Calculations on YVO3 [Pnma] with HSE06 yield an E_f of -3.28 eV per atom. Calculations on inverse trirutile Cr2O6W [#136] with r2SCAN+U+rVV10 yield an incompressibility of 239 GPa.